Computed values

[DFT (LDA)] trigonal InAl₂P₃ (indium aluminum phosphide) (space group P3m1), (11-20)-oriented surface, 6.0 Å thick film: E_vac − E_CBM = 5.1 eV
[SevenNet-l3i5 (machine-learned potential)] orthorhombic TiPtNiAl₃ intermetallic (space group Amm2) (remark: doubtful: it relaxed to a cell whose proportions differ from the given one's by over 8%): ΔEf = -0.7 eV/atom
[r2SCAN+D3(BJ)] trigonal yttrium monobromide (YBr) (space group P-3m1), La-for-Y substitution (LaY), dopant: La, 5.56% (remark: doubtful: the cells may differ in a second way, such as a distortion that only some of them made, so their differences needn't come from the stated change): lattice constant a = 3.778 Å, mean dopant-site bond length (CN = 3) = 3.082 Å, ΔV_atom/V_atom = 1.104 %
[DFT-PBEsol] Si2CGe (space group P3m1), B substituting for Si (4-fold site), 1 in 18: substitution energy E_sub = -0.9 eV
[PBE+D3(BJ)] monoclinic ordered HfSe₁.₇₅Te₀.₂₅ (space group Pm), S-for-Se substitution (SSe) (site 4 of 7), 1-in-14 replacement: substitution energy E_sub = -0.5 eV
[DFT-PBE] rhombohedral ordered InAs₀.₅Sb₀.₅ (space group R-3m), neutral vacancy on the In sublattice (VIn), supercell size: 28 atoms: average outward displacement of the defect's nearest neighbors = -0.255 Å, max. displacement of host atoms = 0.746 Å
[DFT-PBE] vacancy-ordered double perovskite Cs2TeCl6 (space group Fm-3m), K substituting for Cs, 1 in 8: lattice constant a = 10.75 Å, mean dopant-site bond length (CN = 12) = 3.731 Å, ΔV_atom/V_atom = -1.587 %
[PBE+D3(BJ)] trigonal Hf1 S2 Se2 Zr1 (space group P-3m1), neutral H interstitial (Hᵢ), supercell size: 24 atoms (remark: doubtful: the moment doesn't fit the electron count, so bands are partly filled on this k-mesh): cell spin magnetic moment = 0.556 Bohr magnetons, maximum local spin moment = 0.080 Bohr magnetons
[DFT-PBEsol] TiO2 (space group P6222): relative permittivity εr (electronic contribution, averaged over directions) = 3.663 [experiment: TiO2 (rutile, P42/mnm): electronic permittivity = 7 (single crystal, direction not clearly stated)]
[DFT-r2SCAN] monoclinic PdNiSi₂ (palladium nickel silicide) (space group P2₁/m), (010)-oriented surface, 5.1 Å thick film: work function φ = 4.6 eV
[SevenNet-0 (machine-learned potential)] A15 Ta₃Au (space group Pm-3n): polycrystalline longitudinal elastic wave velocity vl = 3.884 km s⁻¹, polycrystalline transverse sound velocity = 1.549 km s⁻¹, θD from elastic constants = 199.0 K
[PBE+D3(BJ)] hexagonal zirconium trichloride (ZrCl₃) (space group P6₃/mcm), Hf-for-Zr substitution (HfZr), 1-in-6 replacement: substitution energy E_sub = 0.2 eV
[PBE+D4] monoclinic ordered Al₀.₅Ga₀.₅Cl₃ (space group C2), free-standing 2D crystal, 1 monolayer: VBM depth below vacuum = 8.0 eV
[PBE+D3] cubic In₃Te₄ (indium telluride) (space group Fd-3m), neutral C interstitial (Cᵢ), supercell size: 28 atoms (remark: doubtful: the cells may differ in a second way, such as a distortion that only some of them made, so their differences needn't come from the stated change): DOS near EF (about ±0.4 eV) = 0.252 states/eV per atom
[DFT-PBEsol] MgCdZn2O4 (space group Cm), (010) surface, 6.7 Å film: VBM depth below vacuum = 5.8 eV
[DFT-r2SCAN] Ta2Nb2P3N (space group C2): computed gap between the highest occupied and lowest unoccupied levels = 0.000 eV